Within r2SCAN meta-GGA, Hf2NbAg (P4/mmm) is found to have an unscreened Drude plasma frequency ħω_p of 4.99 eV, a smallest eigenvalue of the unscreened plasma frequency tensor of 4.23 eV, a lowest plasmon frequency of 13.37 eV, a localised surface plasmon Q factor (−ε_1/ε_2) for 633 nm light of 0.23, an α_s (opaque sample) of 39 % and a luminous transmittance of a 10 nm thick film of 29 %.
ZrCaAs (P4/nmm) was studied in r2SCAN meta-GGA, where its Ca 3d contribution to N(E_F) in states per eV per Ca atom equals 0.083, its Zr 4d contribution to N(E_F) in states per eV per Zr atom equals 0.55, its As 4s contribution to N(E_F) in states per eV per As atom equals 0.002 and its As 4p contribution to N(E_F) in states per eV per As atom equals 0.022.
AlCuTi4N2 (P-6m2) was studied in r2SCAN meta-GGA, where its real part of the dielectric function at 633 nm equals 4.7 and its imaginary part of the dielectric function at 633 nm equals 16.
BaAgCmTe3 (Cmcm) was studied in r2SCAN+rVV10, where its energy above the convex hull equals 0.0 meV atom⁻¹, its E_coh equals 4.28 eV per atom, its crystallographic density D_x equals 7.40 g cm⁻³, its net magnetic moment equals 0.00 μB per formula unit and its formation energy E_f calculated with spin–orbit coupling (SOC) equals -1.426 eV per atom.